First-principles data

We ran HSE06 on the (110) surface plane of ZrNH [F-43m] (d_slab = 8.8 Å) and found that its surface energy is 1.40 J/m2. When the (010) surface plane of SnRh5 [Cmmm] (d_slab = 5.8 Å) is calculated with HSE06 (remark: doubtful: it includes the strain energy of another functional's geometry), the surface energy is 2.50 J/m2. We ran LDA on the (11-20) surface plane of BiIn5Ag2Ni2 [P3m1] (d_slab = 4.5 Å) (remark: doubtful: it includes the strain energy of another functional's geometry) and found that its surface energy is 0.74 J/m2. We ran r2SCAN on the (100) surface plane of AlNiRhY2 [Imm2] (d_slab = 4.1 Å) and found that its surface energy is 1.35 J/m2. When the (110) surface of CoNiGe [Pmc21] (10.0 Å film) is calculated with r²SCAN+rVV10 (remark: doubtful: it includes the strain energy of another functional's geometry), the surface energy is 1.89 J/m2. We ran PBEsol on the (110) surface plane of Al2AgNi [P4/mmm] (d_slab = 8.2 Å) and found that its surface energy is 1.38 J/m2. When the (10-10) surface of Fe2Ge [P-62m] (22.8 Å film) is calculated with PET-OMat-S (machine-learned potential), the surface energy is 1.60 J/m2. We ran LDA on the (010) surface plane of Bi3Ni [Pnma] (d_slab = 6.1 Å) (remark: doubtful: it includes the strain energy of another functional's geometry) and found that its surface energy is 0.60 J/m2. We ran PET-MAD-S 1.6 (machine-learned potential) on the (110) surface plane of SnInAg [F-43m] (d_slab = 4.7 Å) and found that its surface energy is 0.59 J/m2. When the (110) surface plane of AlAg2 [P4/nmm] (d_slab = 8.1 Å) is calculated with PBEsol, the surface energy is 1.11 J/m2. We ran r²SCAN+D3(BJ)-ATM on the (110) surface plane of Nb4Ti [C2/m] (d_slab = 13.0 Å) and found that its surface energy is 2.72 J/m2. When the (101) surface of FeCo3Ga2 [P4/mmm] (10.8 Å film) is calculated with PBEsol, the surface energy is 2.59 J/m2. We ran HSE12+SOC on the (0001) surface of Rh3Al4 [R-3m] (13.4 Å film) (remark: doubtful: it includes the strain energy of another functional's geometry) and found that its surface energy is 1.62 J/m2. We ran PET-OMAD-S (machine-learned potential) on the (010) surface plane of Al2Cs2P2S [C2/m] (d_slab = 5.9 Å) and found that its surface energy is 0.50 J/m2. We ran r2SCAN on the (110) surface of HfCoNiGa [F-43m] (6.3 Å film) and found that its surface energy is 2.05 J/m2. When the (100) surface of HgZnTe2 [Pmn21] (8.9 Å film) is calculated with PET-OMat-S (machine-learned potential), the surface energy is 0.14 J/m2.